r²SCAN+rVV10 gives a single Ta adatom at a B step (with a triangular microfacet) of Cu(111) (remark: this method missed its lab check on metal adatoms; functionals disagree on its spin; one such structure, met by chance) an E$_{ad}$ from the free atom, after surface incorporation or rearrangement of -6.169 eV.

r²SCAN+rVV10 predicts that an isolated W atom on Ru(0001) precovered with 1/4 monolayer of C (remark: this method missed its lab check on metal adatoms; the added element's arrangement is assumed; one such structure, met by chance) has an E$_{ad}$ from the free atom, after surface incorporation or rearrangement of -7.994 eV.

r²SCAN+rVV10 predicts that a single Mo adatom on W(110) with Pb in a quarter of its top layer (remark: this method missed its lab check on metal adatoms; the added element's arrangement is assumed; one such structure, met by chance) has an E$_{ad}$ from the free atom, after surface incorporation or rearrangement of -7.067 eV.

GGA-PBEsol predicts that a single Mo adatom on Ta(110) with Co in a quarter of its top layer (remark: the same calculation in r2SCAN+rVV10 missed its lab check on metal adatoms; the added element's arrangement is assumed; one such structure, met by chance) has an E$_{ad}$ from the free atom, after surface incorporation or rearrangement of -6.252 eV.